HSE06 run on AgMg2InS4 (space group Pmn21) finished: calculated bandgap = 2.9 eV
r²SCAN run on IrHgIn3 (space group Pm-3m) finished: G-modulus = 29 GPa, modulus of elasticity in tension = 75 GPa
r²SCAN run on Ba3Ga3NbSi2O14 (space group P321) finished: theoretical density = 5.03 g/cm³, E_compound − E_competing phases = -14 meV per atom, E_coh = 5.93 eV atom⁻¹
r2SCAN+rVV10 run on MgSbF5 (space group P-1) finished: ΔEf = -3.0 eV atom⁻¹
r2SCAN+rVV10 with independent particles and HSE06's gap, at long wavelengths run on LiCdInSe3 (space group Cm) finished: long-wavelength birefringence in the independent-particle approximation = 0.032, index of refraction n(λ → ∞) at the independent-particle level = 2.39
r2SCAN, from the optical spectrum run on TbAu2Si2 (space group I4/mmm) finished: intraband plasma energy ħω_p = 5.08 eV
r²SCAN run on Mo6Fe6C (space group Fd-3m) finished: maximum atomic magnetic moment μ_max = 2.65 μB, μ0M = 0.95 T, absolute DOS spin polarization at EF = 1 %, lowest energy among non-FM spin configurations, referenced to FM = 114 meV per magnetic atom
r2SCAN, harmonic run on LiHf3H8 (space group Pm-3m), element: H finished: lowest Γ-point optical phonon frequency (r2SCAN, negative if imaginary) = 137 cm⁻¹, max. phonon frequency at q = 0 (r2SCAN, without NAC) = 1429 cm⁻¹, softest cell-doubling zone-boundary phonon in r2SCAN (imaginary frequencies given as negative) = 79 cm⁻¹, most negative vibrational frequency with the r2SCAN meta-GGA (0 if all frequencies are real) = 0 cm⁻¹, maximum phonon frequency (r2SCAN) = 1463 cm⁻¹, phonon DOS centroid (r2SCAN) = 848 cm⁻¹